Simulation summary

1. HfS2 in space group P-3m1 doped to 3.1×10²⁰ cm⁻³ with Re on the Hf sublattice (2.08% of sites), layered bulk crystal, periodic neutral dopants, pristine r2SCAN+rVV10 cell, no SOC: r²SCAN on r²SCAN+rVV10 geometries (remark: not checked against measurements) EV(doped) − EV(undoped) with the host cores aligned 0.000 eV, Bloch spectral weight of the VB edge 99 %, rhenium character of the valence band edge 0.2 %, VBM spin splitting (minority − majority) 0.006 eV
2. indium-doped GaSb (F-43m) with a dopant concentration of 5.5×10²⁰ atoms/cm³ (3.12% of the gallium replaced), without spin-orbit coupling, r2SCAN+rVV10 cell size and shape kept as before doping, periodically spaced neutral dopants: TASK on r²SCAN geometries (remark: not checked against measurements) EV(doped) − EV(undoped) with the host cores aligned 0.014 eV, Bloch spectral weight of the VB edge 99 %, indium character of the valence band edge 0.9 %, CBM shift upon doping, with host-core alignment 0.034 eV, fraction of spectral weight preserved at the conduction band edge 99 %, In-projected weight of the conduction-band edge 0.4 %
3. In_Ga-substituted α-Ga2O3 (R-3c) at an In fraction of 1.56% on the Ga site, 6.5×10²⁰ cm⁻³, periodically doped with neutral impurities, r2SCAN cell parameters from before doping, excluding SOC: TASK on r²SCAN geometries (remark: not checked against measurements) EV(doped) − EV(undoped) with the host cores aligned -0.001 eV, Bloch spectral weight of the VB edge 99 %, indium character of the valence band edge 1.0 %, CBM shift upon doping, with host-core alignment 0.003 eV, fraction of spectral weight preserved at the conduction band edge 100 %, In-projected weight of the conduction-band edge 1.2 %
4. GaN (P63mc) with Bi on 6.25% of the N sites (2.7×10²¹ cm⁻³), periodic array of neutral dopants, at the undoped r2SCAN lattice, no spin-orbit coupling: HSE06 on r²SCAN geometries (remark: not checked against measurements) EV(doped) − EV(undoped) with the host cores aligned -0.212 eV, Bloch spectral weight of the VB edge 64 %, bismuth character of the valence band edge 0.6 %, CBM shift upon doping, with host-core alignment -0.152 eV, fraction of spectral weight preserved at the conduction band edge 77 %, Bi-projected weight of the conduction-band edge 0.8 %